Simulation summary

When tetragonal BaLu₃ (space group P4/mmm, no. 123) is calculated with r2SCAN (remark: doubtful), the cell length c is 10.93 angstrom.